Computed values

formula & system & functional & remark & Nb···O separation of the attacked centre and the leaving atom [Å] & Nb–S distance (attacked atom to the molecule's S) [Å] & distance between the S of the molecule and the transferred H [Å] & O(leaving)–H(transferred) distance [Å] \\
\hline
amorphous Nb2O5 & reaction Nb-O + H2S → Nb-SH + H-O of one molecule with one Nb-O bond, at one 2.01 Å bond picked as typical, with the attacked Nb bonded to 5 O, and the leaving O to 2 Nb at an angle of 141° to the bond, with the molecule beside it, before it reacts & r²SCAN+rVV10 & a learned potential made the glass; other bonds change too & 2.02 & 4.09 & 1.34 & 4.39 \\